Q: What does PBE0-D3(BJ) give for the gas-phase reaction VO(OMe)3 → VO(OMe)2 + OMe?
A: The V-O distance to the leaving ligand in the reactant is 1.755 Å, the total Wiberg-Mayer bond order to the leaving ligand is 0.93, the relaxed force constant of the bond that breaks is 413 N/m, the Bader charge on the leaving ligand in the reactant is -0.50 e and the electronic dissociation energy to unrelaxed fragments is 383 kJ/mol.

Task: estimate the RPBE result for a single Ir adatom on Ir(111) with 3% in-plane biaxial tension (remark: the same calculation in r2SCAN+rVV10 missed its lab check on metal adatoms).
Answer: adsorption energy from the free atom (negative if bound) -5.330 eV